Computed values

When a surface Si atom (bonded to 3 O, and to O of the adsorbate; 1.4 Å below the adsorbate-free surface's top heavy atom) beside the adsorbed product of the step OH* + MeSO3H → O3SMe* + H2O on α-cristobalite SiO2(101) with 4.9 single silanols per nm² (coverage 0.61 per nm²) is calculated with r²SCAN+rVV10 (remark: the product may have lower forms), the bond length Si-O is 1.60 Å and the bond length Si-O (to the adsorbate) is 1.66 Å.